* ReBr3 + Br channel of gas-phase ReBr4 dissociation: CCSD(T)//ωB97X-D3(BJ) (remark: not checked against measurements) 0 K bond dissociation energy 2.59 eV
* the gas-phase dissociation CoCl2(AsH3) → CoCl(AsH3) + Cl: r2SCAN-D4//ωB97X-D3(BJ) (remark: not checked against measurements) 0 K bond dissociation energy 3.56 eV
* the gas-phase dissociation RuF(CO)2 → RuF(CO) + CO: ωB97M-V//ωB97X-D3(BJ) (remark: not checked against measurements) 0 K bond dissociation energy 2.06 eV
* gas-phase dissociation InCl2(NEtMe) → InCl(NEtMe) + Cl: B2GP-PLYP-D3(BJ)//ωB97X-D3(BJ) (remark: not checked against measurements) 0 K bond dissociation energy 3.63 eV
* SbO + Br channel of gas-phase SbOBr dissociation: PBE0-D3(BJ)//ωB97X-D3(BJ) (remark: not checked against measurements) 0 K bond dissociation energy 2.92 eV
* IrO2 + Br channel of gas-phase IrO2Br dissociation: B2GP-PLYP-D3(BJ)//ωB97X-D3(BJ) (remark: not checked against measurements) 0 K bond dissociation energy 3.14 eV
* gas-phase dissociation GeMe3F → GeMe3 + F: r2SCAN-D4//ωB97X-D3(BJ) (remark: not checked against measurements) 0 K bond dissociation energy 5.69 eV
* the gas-phase dissociation SiH2(NiPr2) → SiH(NiPr2) + H: r2SCAN-D4//ωB97X-D3(BJ) (remark: not checked against measurements) 0 K bond dissociation energy 2.34 eV
* gas-phase dissociation α-terpinene → C10H15 (SMILES C[C](C)C1=CC=C(C)CC1) + H, parent molecule: 1-isopropyl-4-methyl-1,3-cyclohexadiene: r2SCAN-D4//ωB97X-D3(BJ) (remark: not checked against measurements) 0 K bond dissociation energy 2.93 eV
* gas-phase dissociation Ta(NtBu)(NEt2)2 → Ta(NtBu)(NEt2) + NEt2: r2SCAN-D4//ωB97X-D3(BJ) (remark: not checked against measurements) 0 K bond dissociation energy 3.92 eV
* the gas-phase dissociation MoBr2(CO)2 → MoBr2(CO) + CO: r2SCAN-D4//ωB97X-D3(BJ) (remark: not checked against measurements) 0 K bond dissociation energy 2.15 eV
* SnOCl + Cl channel of gas-phase SnOCl2 dissociation: r2SCAN-D4//ωB97X-D3(BJ) (remark: not checked against measurements) 0 K bond dissociation energy 2.84 eV